First-principles data

monoclinic ZrO2 (space group P21/c), Ga on Zr's site next to Ta on Zr's site, charge +1, spin 1/2, about C1 symmetry, nucleus: Zr with 7 O at 2.04 to 2.27 Å, 2.27 Å from the atom with the most spin
functional: r²SCAN on HSE06 geometries
remark: a lower, rearranged state exists
quadrupole coupling eQVzz/h of ⁹¹Zr: -32.9 MHz
net spin on the atom (in its Voronoi cell): -0.014 electrons